Calculated properties

| formula | symmetry | method | onset of direct absorption at 1 per μm [eV] | theoretical onset above band gap [eV] | onset of direct absorption at 10 per μm [eV] | direct absorption at 589 nm [per μm] | efficiency of an ideal solar cell 0.5 μm thick by direct absorption [%] |
|---|---|---|---|---|---|---|---|
| rhombohedral Ag1 F6 In1 Na2 | R3 | r2SCAN shifted to the HSE06 gap | 4.80 | 0.72 | 7.20 | 0.00 | 0.0 |
| RaTcF6 | R-3m | r2SCAN shifted to the HSE06 gap | 4.46 | 0.16 | 7.29 | 0.00 | 0.0 |
| monoclinic Ba1 N4 Ta2 | Cc | r2SCAN shifted to the HSE06 gap | 3.80 | 0.17 | 4.00 | 0.00 | 0.3 |
| triclinic H1 I1 O6 Sr2 | P1 | r2SCAN shifted to the HSE06 gap | 4.84 | 0.43 | 5.52 | 0.00 | 0.0 |
| triclinic C₁₂H₈CuN₄O₂ | P1̄ | r2SCAN+rVV10 shifted to the HSE06 gap | 3.35 | 0.05 | 4.08 | 0.00 | 1.1 |
| K5NpO4(O2)2 | I-4 | r2SCAN shifted to the HSE06 gap | 2.77 | 0.01 | 2.77 | 0.00 | 5.2 |
| orthorhombic Ba1 Mn1 S3 Sr1 | Pnma | r2SCAN+rVV10 shifted to the HSE06 gap | 3.27 | 0.50 | 3.69 | 0.00 | 2.3 |
| HfTa(PO4)3 | R3c | r2SCAN shifted to the HSE06 gap | 5.58 | 0.04 | 5.86 | 0.00 | 0.0 |
| monoclinic Al2 Ca1 O10 Si3 | Cc | r2SCAN shifted to the HSE06 gap | 7.19 | 0.70 | 8.36 | 0.00 | 0.0 |
| rhombohedral Cl6 Gd1 Na3 | R3 | r2SCAN+rVV10 shifted to the HSE06 gap | 6.64 | 0.17 | 6.75 | 0.00 | 0.0 |
| orthorhombic Mg1 O1 | Ibam | r2SCAN shifted to the HSE06 gap | 4.82 | 0.07 | 5.81 | 0.00 | 0.0 |
| trigonal Ba3 Cr2 H12 | P3̄m1 | r2SCAN shifted to the HSE06 gap | 4.63 | 0.24 | 5.25 | 0.00 | 0.0 |
| monoclinic C₄H₁₅NO₁₂Si₅ | P2₁ | r2SCAN+rVV10 shifted to the HSE06 gap | 8.24 | 0.90 | 9.18 | 0.00 | 0.0 |
| NaLiGe2Br6 | C2/c | r2SCAN+rVV10 shifted to the HSE06 gap | 3.99 | 0.06 | 4.29 | 0.00 | 0.0 |
| rhombohedral B6 O18 Sc1 Sr6 Y1 | R3̄ | r2SCAN shifted to the HSE06 gap | 6.64 | 0.09 | 6.81 | 0.00 | 0.0 |
| triclinic C₆H₈BaN₆O₈ | P1̄ | r2SCAN+rVV10 shifted to the HSE06 gap | 6.08 | 0.05 | 6.19 | 0.00 | 0.0 |
| monoclinic H8 Rb3 Ta1 | C2/c | r2SCAN shifted to the HSE06 gap | 4.12 | 0.45 | 4.40 | 0.00 | 0.0 |
| hexagonal La2 O9 Ti3 | P6₃/m | r2SCAN shifted to the HSE06 gap | 5.70 | 0.16 | 5.87 | 0.00 | 0.0 |
| orthorhombic F4 S1 W1 | Pca2₁ | r2SCAN+U+rVV10 shifted to the HSE06 gap | 4.20 | 0.02 | 4.26 | 0.00 | 0.0 |
| tetragonal F5 Fr3 Na2 | I4/mmm | r2SCAN shifted to the HSE06 gap+SOC | 6.90 | 0.56 | 7.99 | 0.00 | 0.0 |
| orthorhombic Mg3 O4 V1 | Cmmm | r2SCAN+U shifted to the HSE06 gap | 4.67 | 1.49 | 5.04 | 0.00 | 0.1 |
| triclinic C₆H₂₀Br₂N₂O₂ | P1̄ | r2SCAN+rVV10 shifted to the HSE06 gap | 6.32 | 0.03 | 6.66 | 0.00 | 0.0 |
| monoclinic Ce1 O5 Si1 Sr1 | C2/c | r2SCAN shifted to the HSE06 gap | 4.42 | 0.24 | 4.64 | 0.00 | 0.0 |
| monoclinic Ba2 Np1 O6 Rb3 | C2/m | r2SCAN shifted to the HSE06 gap | 3.04 | 0.12 | 5.28 | 0.00 | 2.5 |